Simulation summary

In₃B₂As₅ in Imm2 / r2SCAN / cell volume per atom: 21.7 A^3/atom
A15 V3Au in Pm-3n / PBEsol+SOC / density of states within about 0.4 eV of the Fermi energy: 1.432 states/eV per atom
ordered Cs₀.₅K₀.₅BeBr₃ in Cm, -0.75% biaxial strain parallel to (100) / HSE06+BSE / binding energy of the first direct exciton: 0.695 eV / energy of the lowest optically active exciton: 5.067 eV / RI at 589 nm (incl. excitons): 1.866
CuInSiO₄ in Imma / r2SCAN / m_e*: 0.62 m0
KIBr in C2/m / mBEEF / calculated bandgap energy: 2.64 eV
Ba₂Ga₃Si in P6/mmm, -1% biaxial strain parallel to (11-20) / r2SCAN / density of states within about 0.4 eV of the Fermi energy: 0.431 states/eV per atom / strain energy per atom: 1.980 meV/atom / mean in-plane stress σ_∥ (positive = tensile): -1.131 GPa
V₂CoC in R3m / PET-OMat-S (machine-learned potential) / Hill shear modulus: 76.80 GPa / VRH-averaged elastic modulus E: 204.1 GPa / second-order elastic constant C11: 347.2 GPa / second-order elastic constant C12: 111.3 GPa / second-order elastic constant C13: 135.4 GPa / second-order elastic constant C33: 330.8 GPa
Sn3Ge5 in Cm, +3% biaxial strain in the (001) plane / r2SCAN / cell parameter a: 16.28 angstrom / lattice parameter b: 4.369 angstrom / c-axis lattice parameter: 7.305 angstrom / mass density: 5.260 g/cm^3 / average nearest-neighbor distance: 2.565 angstrom / shortest Ge–neighbor distance in the first coordination shell: 2.511 angstrom
NiAs-type TiS / r2SCAN (remark: without LO-TO splitting) / highest-frequency Γ mode without LO–TO splitting: 346 cm^-1
IrRh2 in I4/mmm / TM / density of states within about 0.2 eV of the Fermi energy: 1.133 states/eV per atom / average band velocity magnitude at E_F: 5.472 10⁵ m/s
Ir₂CrGaO₈ in Immm / LDA (remark: doubtful: it includes the strain energy of another functional's geometry) / ΔE_f: -1.65 eV per atom
TaAl₂ in Cmmm / optB86b-vdW (remark: doubtful: it includes the strain energy of another functional's geometry) / ΔE_f: -0.22 eV per atom